Simulation summary

Crystal  System  Theory  Remark  Result
slab model of the cubic ZrO$_{2}$ (110) surface (Fm-3m, free-standing, 8 cation layers)  with 2 H2O taken up on each face per 36 Å² cell  r2SCAN on r2SCAN+rVV10 geometries  not checked against measurements; the film left that phase as it relaxed, and what it became depends on the search  surface excess energy per unit area relative to the parent crystal and gaseous H$_{2}$O at 0 K, averaged over both sides -0.243 J m-2; relative energy (references: bulk monoclinic P21/c and free H$_{2}$O, 0 K) 98.5 meV per cation
slab model of the tetragonal HfO$_{2}$ (101) surface (P42/nmc, free-standing, 5 cation layers)  indexed on a 3.6 × 3.6 × 5.2 Å cell, in-plane lattice relaxed, with areas as cut, bare  one-shot HSE06 on r2SCAN+rVV10 orbitals and geometries  not checked against measurements; the film left that phase as it relaxed, and what it became depends on the search  surface excess energy per unit area relative to the parent crystal, averaged over both sides 0.695 J m-2; energy with respect to the bulk monoclinic (P21/c) phase 349.3 meV per cation